LDA predicts that skutterudite RhSb3(110) (9.8-Å-thick slab) has an E_surf of 1.20 J m⁻².
PBE predicts that the neutral Vac_Al defect in CuAu-I Al0.5Ga0.5As (32-atom host supercell, chemical potentials taken from the elemental phases) has a defect formation enthalpy ΔHf of 3.85 eV.
PBE predicts that Li2MgAg3 (P-3m1) has a bulk resistivity × MFP, basal plane of 9.757 10⁻¹⁶ Ω m², a ρ × λ parallel to the c axis of 9.994 10⁻¹⁶ Ω m² and a mixing energy relative to MgAg and LiAg in the Pm-3m structure of 1.754 meV atom⁻¹.
MACE-MPA-0 (machine-learned potential) predicts that ordered HgSe0.2Te0.8 (Cm) has a V/N of 35.9 Å^3/atom.
PBE predicts that the (010) surface of IrCu5Al4 (C2/m) (8.0 Å film) has a work function Φ of 4.66 eV.
LDA gives ordered W0.5Mo0.5Si2(100) (C2/m) (3.9-Å-thick slab) a near-Fermi-level density of states (DOS, window half-width ≈ 0.2 eV) of 1.172 states/eV per atom.
r2SCAN gives the (100) surface of B11 TiAg (P4/nmm) (8.6 Å film) a near-Fermi-level density of states (DOS, window half-width ≈ 0.2 eV) of 0.750 states/eV per atom.
r²SCAN+rVV10 predicts that theta-TaN (P-6m2) has a near-Fermi-level density of states (DOS, window half-width ≈ 0.2 eV) of 0.029 states/eV per atom.
LDA gives YB12(001) (Fm-3m) (11.2-Å-thick slab) a work function Φ of 5.49 eV. Measurements on YB12 (Fm-3m) find a work function of 4.6 eV.
r2SCAN predicts that Hf2CoPt3Si4 (Cm) has a near-Fermi-level density of states (DOS, window half-width ≈ 0.4 eV) of 0.480 states/eV per atom.
LDA predicts that the neutral H_i defect in ordered Ga0.5Al0.5N (P3m1) (36-atom host supercell, chemical potentials taken from the elemental phases) (remark: doubtful: it includes the strain energy of another functional's geometry) has a defect formation enthalpy ΔHf of 2.84 eV.
PET-OMAD-S (machine-learned potential) gives Ta2Nb4C3(110) (C2/m) (5.9-Å-thick slab) an E_surf of 2.98 J m⁻².
PBEsol gives Sn4Ge3 (C2/m) a near-Fermi-level density of states (DOS, window half-width ≈ 0.2 eV) of 0.474 states/eV per atom.
PBEsol predicts that the (10-10) surface of HgTe (P3221) (5.2 Å film) has an ionisation energy of 4.46 eV. Experimentally, HgTe (F-43m) has an ionisation energy of 5.5 eV (photoelectric threshold).
PBEsol gives a (110) slab of InP (ca. 13 Å thick) a calculated Eg of 0.95 eV.
PBE gives ordered PbGe0.5Si1.5N4 (Pm) (remark: doubtful) an orientationally averaged effective hole mass (harmonic average) of 1.591 m₀.